First-principles data

| crystal | system | method | remark | result |
|---|---|---|---|---|
| amorphous Si3N4 with 4.3 NH2 and 4.3 NH per nm² | reaction N-H* + MoCl5 → N-MoCl4* + HCl at a full inhibitor layer of 1,2-ethanedithiol (bound by ethanedithiol + NH2* → C2H5S2* + NH3; 3.4 per nm²), less one molecule per cell,, 1.16 nm² cell, gas at 10 Pa | transition-state theory on optB88-vdW//r2SCAN+rVV10 | not checked against measurements; an unconfirmed saddle; its edge-sharing tetrahedra may be unusually reactive; one patch of a glass that a learned potential made; the reference layer relaxed to a lower form; the slab has a lower form; with estimated vibrations | common logarithm of the forward reaction rate coefficient (per second, from the adsorbed state) at 400 °C 2.1 |
| a-HfO2 with a surface OH coverage of 6.7 per nm² | reaction O-H* + HfCl4 → O-HfCl3* + HCl at a full inhibitor layer of pyrrole (bound by pyrrole + OH* → C4H4N* + H2O; 3.3 per nm²), 1.19 nm² surface unit cell, gas-phase pressure of 10 Pa | transition-state theory on optB88-vdW//r2SCAN+rVV10 | not checked against measurements; from a constrained structure, not a true saddle; one patch of a glass that a learned potential made; the true top may be higher; with estimated vibrations | common logarithm of the forward reaction rate coefficient (per second, from the adsorbed state) at 250 °C 2.3 |
| amorphous SiO2 with 4.1 OH per nm² | reaction [C2H3O2]* + Ru(chd)(CO)3 → [C2H3O2]Ru(chd)(CO)2* + CO (Ru(chd)(CO)3 = tricarbonyl(1,3-cyclohexadiene)ruthenium) at a full inhibitor layer of acetic acid (bound by AcOH + OH* → C2H3O2* + H2O; 3.4 per nm²), 1.45 nm² cell, gas at 10 Pa | transition-state theory on rev-vdW-DF2//r2SCAN+rVV10 | not checked against measurements; from a constrained structure, not a true saddle; one patch of a glass that a learned potential made; the slab has a lower form; with estimated vibrations | common logarithm of the forward reaction rate coefficient (per second, from the adsorbed state) at 250 °C -2.8 |
| clean Ru(0001) surface | reaction SiMe2(tBu)(NMe2) → SiMe2(tBu)* + NMe2* (SiMe2(tBu)(NMe2) = (tert-butyl)(dimethylamino)dimethylsilane), 1.01 nm² surface unit cell, gas-phase pressure of 10 Pa | transition-state theory on optB88-vdW//r2SCAN+rVV10 | r2SCAN+rVV10 missed its lab check on sticking probabilities; a lower path may exist; crowded by its periodic images; with estimated vibrations | common logarithm of the forward reaction rate coefficient (per second, from the adsorbed state) at 250 °C 0.2 |
| bare W(110) | reaction [CHO2]* + Hf(NMe2)4 → NMe2* + [CHO2]Hf(NMe2)3* (Hf(NMe2)4 = tetrakis(dimethylamido)hafnium) at a full inhibitor layer of HCOOH (bound by HCOOH → CHO2* + ½ H2; 7.4 per nm²), 1.48 nm² cell, gas at 10 Pa | transition-state theory on optB88-vdW//r2SCAN+rVV10 | not checked against measurements; from a constrained structure, not a true saddle; with estimated vibrations | common logarithm of the forward reaction rate coefficient (per second, from the adsorbed state) at 250 °C -37.9 |
| amorphous Al2O3 with 7.2 OH per nm² | reaction O-H* + HfCp(OMe)3 → O-Hf(OMe)3* + CpH (HfCp(OMe)3 = (cyclopentadienyl)trimethoxohafnium), 1.11 nm² cell, gas at 10 Pa | transition-state theory on rev-vdW-DF2//r2SCAN+rVV10 | this method missed its lab check on sticking probabilities; a higher saddle may lie on the way; a lower path may exist; crowded by its periodic images; one patch of a glass that a learned potential made; other bonds change too; the slab has a lower form; with estimated vibrations | common logarithm of the forward reaction rate coefficient (per second, from the adsorbed state) at 250 °C 3.2 |
| clean Mo(110) surface | reaction Mo(NtBu)2(NMe2)2 → Mo(NtBu)2(NMe2)* + NMe2* (Mo(NtBu)2(NMe2)2 = bis(tert-butylimido)bis(dimethylamido)molybdenum) at a full inhibitor layer of trimethoxy(propyl)silane (bound by Si(nPr)(OMe)3 → SiC5H13O2* + CH2O* + ½ H2; 2.0 per nm²), less one molecule per cell,, 1.54 nm² surface unit cell, gas-phase pressure of 10 Pa | transition-state theory on optB88-vdW//r2SCAN+rVV10 | not checked against measurements; from a constrained structure, not a true saddle; the inhibitors move aside, over an unknown barrier; the top may be a constrained point on the way into the layer; with estimated vibrations | common logarithm of the forward reaction rate coefficient (per second, from the adsorbed state) at 250 °C -13.4 |